Computed values

W3MoGe4Si4 (space group P4mm, tetragonal), neutral Ge vacancy (V(Ge)) (next to 1 Ge, 4 Si and 5 W), 48-atom supercell | HSE | density of states within about 0.4 eV of the Fermi level: 0.191 states/eV per atom
VMo2NbO8 (space group Cmmm), neutral Mo vacancy, 24-atom cell | HSE (remark: not the ground state) | density of states within about 0.4 eV of the Fermi level: 0.105 states/eV per atom | spin polarisation near the Fermi level: 50.17 % | net spin moment of the cell: 4 μB | largest spin moment on one atom: 1.553 μB
V7SiAl4C4 (space group C2/m, monoclinic), near configuration | SOGGA11 | density of states within about 0.4 eV of the Fermi level: 0.556 states/eV per atom
Hf4N3 (space group R3m, rhombohedral), H at the N position (H(N)) (site 2 of 3), 8.33% H doping | GGA-PBEsol | density of states within about 0.4 eV of the Fermi level: 0.356 states/eV per atom
Co6NiCu3 (space group P3m1), Pd substituting for Cu (site 1 of 3), 11.1% Pd | GGA-PBEsol | density of states within about 0.4 eV of the Fermi level: 0.954 states/eV per atom | spin polarisation near the Fermi level: -56.65 % | net spin moment of the cell: 30.48 μB | largest spin moment on one atom: 1.671 μB
Ti2Ir2Co2ZnIn (space group P-4m2, tetragonal), Ge at the In position (Ge(In)), 1 out of 4 | GGA-PBEsol | density of states within about 0.4 eV of the Fermi level: 0.490 states/eV per atom | spin polarisation near the Fermi level: 39.10 % | net spin moment of the cell: 5.189 μB | largest spin moment on one atom: 0.716 μB
Nb5Se4 (space group I4/m, tetragonal), Ag at the Nb position (Ag(Nb)) (7-fold site), 1 out of 15 | GGA-PBEsol | density of states within about 0.4 eV of the Fermi level: 0.480 states/eV per atom
Ir2PtCuAl8 (space group P422, tetragonal) | r²SCAN | density of states within about 0.4 eV of the Fermi level: 0.386 states/eV per atom
Ca3Pd4Bi2 (space group C2/m, monoclinic) | vdW-DF-cx | density of states within about 0.4 eV of the Fermi level: 0.365 states/eV per atom
Au4Zn3In (space group P4/mmm, tetragonal), neutral Zn vacancy (V(Zn)) (site 2 of 3), 32-atom supercell | GGA-PBEsol | density of states within about 0.4 eV of the Fermi level: 0.276 states/eV per atom
Yb2SnGe2 (space group P4/mbm, tetragonal), Zn at the Ge position (Zn(Ge)), 1 out of 12 | HISS (remark: doubtful) | density of states within about 0.4 eV of the Fermi level: 0.312 states/eV per atom
Rb2NaHgF6 (space group I4/m, tetragonal) | GGA-PBEsol | density of states within about 0.4 eV of the Fermi level: 0.506 states/eV per atom
Sr2CuO3 (space group Immm), La substituting for Sr, 1 in 10 | r²SCAN+SOC | density of states within about 0.4 eV of the Fermi level: 0.170 states/eV per atom
W4Ni9 (space group R-3m, rhombohedral) | SG4 | density of states within about 0.4 eV of the Fermi level: 1.171 states/eV per atom
Pt5ZnAs (space group P4/mmm, tetragonal) | GGA-PBEsol | density of states within about 0.4 eV of the Fermi level: 0.465 states/eV per atom
Ta3WSe8, nanosheet | HSEsol | density of states within about 0.4 eV of the Fermi level: 0.309 states/eV per atom
La2ZrRh4Sb3 (space group P-4m2, tetragonal) | HSE | density of states within about 0.4 eV of the Fermi level: 0.495 states/eV per atom
YMn6Sn6 (space group P6/mmm), Ti substituting for Mn, 1 in 18 | r²SCAN (remark: doubtful) | density of states within about 0.4 eV of the Fermi level: 0.629 states/eV per atom | spin polarisation near the Fermi level: -40.00 % | net spin moment of the cell: 57.69 μB | largest spin moment on one atom: 3.846 μB
HfTiPd2Ge4 (space group P4mm, tetragonal) | vdW-DF2 | density of states within about 0.4 eV of the Fermi level: 0.585 states/eV per atom
Ba4Au5Ge3 (space group Cm), neutral Ba vacancy (next to 6 Au, 1 Ba and 6 Ge), 36-atom cell | TM | density of states within about 0.4 eV of the Fermi level: 0.427 states/eV per atom
Y3Sc2Sb3 (space group P63/mcm, hexagonal), La at the Y position (La(Y)), 8.33% La doping | GGA-PBEsol | density of states within about 0.4 eV of the Fermi level: 0.834 states/eV per atom
Mo4Cr3 (space group I4/mmm, tetragonal) | rMS-RPBEl | density of states within about 0.4 eV of the Fermi level: 0.744 states/eV per atom
AuCu7Sn8 (space group P-3m1), neutral Cu vacancy (site 4 of 4), 48-atom cell | GGA-PBEsol | density of states within about 0.4 eV of the Fermi level: 0.343 states/eV per atom
La2PtAl3 (space group R-3m, rhombohedral), neutral Pt vacancy (V(Pt)), 24-atom supercell | r²SCAN | density of states within about 0.4 eV of the Fermi level: 0.536 states/eV per atom
LaAu5Ga2Sn (space group P4/mmm, tetragonal), Zn at the Ga position (Zn(Ga)), 1 out of 8 | r²SCAN+SOC | density of states within about 0.4 eV of the Fermi level: 0.390 states/eV per atom
Ta2WMoN4 (space group P3m1, trigonal), As at the N position (As(N)) (next to 6 Ta), 1 out of 16 | r²SCAN | density of states within about 0.4 eV of the Fermi level: 0.296 states/eV per atom
Ti5In2Sb (space group I4/mmm, tetragonal), neutral antisite Sb on the Ti sublattice (Sb(Ti)) (next to 4 In, 2 Sb and 6 Ti), 32-atom supercell | r²SCAN | density of states within about 0.4 eV of the Fermi level: 0.740 states/eV per atom
LaIr2Al3 (space group Cmcm), neutral Ir-on-Al antisite (5-fold site), 24-atom cell | HSE | density of states within about 0.4 eV of the Fermi level: 0.395 states/eV per atom
HfPdCu (space group P4/nmm, tetragonal) | HSE12s | density of states within about 0.4 eV of the Fermi level: 0.273 states/eV per atom
Hf2ZrIrN (space group Cmcm, orthorhombic), Pb at the Ir position (Pb(Ir)), 1 out of 6 | r²SCAN+SOC | density of states within about 0.4 eV of the Fermi level: 0.500 states/eV per atom
Ti5Ge3N (space group P63/mcm), C substituting for N, 1 in 4 | r²SCAN+SOC | density of states within about 0.4 eV of the Fermi level: 0.547 states/eV per atom
Co2SiGe (space group Cm) | BEEF-vdW | density of states within about 0.4 eV of the Fermi level: 0.668 states/eV per atom | energy of mixing from CoGe and CoSi in the C2/m structure: 22.64 meV/atom